ordered Sn0.5Ge0.5Sb2Te2Se2, two-dimensional (2D) nanosheet; PET-OMAD-S (machine-learned potential); mixing energy relative to isostructural SnGeSb4Te8 and SnGeSb4Se8 sheets: 14.90 meV atom⁻¹